Calculated properties

Q: What does r²SCAN on HSE06 geometries give for a Ni interstitial in alpha-Al₂O₃ [R-3c] (charge -1, spin 1/2, about C1 symmetry, nucleus: O with 3 Al at 1.82 to 1.90 Å and 1 Ni at 1.97 Å, 1.97 Å from the atom with the most spin) (remark: this charge is never the stable one)?
A: The quadrupole coupling eQVzz/h of ¹⁷O is 2.42 MHz and the net spin on the atom (in its Voronoi cell) is 0.133 electrons.

Task: estimate the r²SCAN on HSE06 geometries result for an Ag dopant on a Ga site in beta-Ga₂O₃ [C2/m] (charge -1, spin 1/2, on the Ga site with 6 O at a mean 2.00 Å, about C1 symmetry, nucleus: O with 2 Ga at 1.80 Å and 1 Ag at 2.08 Å, 2.08 Å from the atom with the most spin).
Answer: quadrupole coupling eQVzz/h of ¹⁷O 7.02 MHz and net spin on the atom (in its Voronoi cell) 0.102 electrons